Computed values

Q: What does r²SCAN ΔSCF on r²SCAN+rVV10 geometries give for a surface O atom (bonded to H and Si, and to Al of the adsorbate; 0.1 Å above the adsorbate-free surface's top heavy atom) beside intact adsorbed Al(NEt2)3 on α-cristobalite SiO2(101) with 4.9 single silanols per nm² (coverage 0.61 per nm²) (remark: its lab check passed, but had no case like this; at best metastable, as a reacted form is lower)?
A: The core-level O 1s binding energy (from the vacuum level of the adsorbate-free surface, calibrated to one measured line) is 539.56 eV, the core-level O 1s binding-energy shift (relative to the substrate's own line) is 1.59 eV, the initial-state part of the O 1s shift (relative to the substrate's own line) is 1.61 eV and the final-state (screening) part of the O 1s shift (relative to the substrate's own line) is -0.02 eV.

Task: estimate the HSE06 ΔSCF on r²SCAN+rVV10 geometries result for a surface O atom (bonded to 2 Hf, and to Zr of the adsorbate; 0.1 Å above the adsorbate-free surface's top heavy atom) beside intact adsorbed ZrCl4 on bare m-HfO2(001) surface (coverage 0.95 × 10¹⁴ cm⁻²) (remark: its lab check passed, but had no case like this; the surface is metastable, as it has a lower form; partly dissociated, with a bond stretched by over 18%; a bond of the surface opens).
Answer: core-level O 1s binding energy (from the vacuum level of the adsorbate-free surface, calibrated to one measured line) 535.56 eV and core-level O 1s binding-energy shift (relative to the substrate's own line) -0.48 eV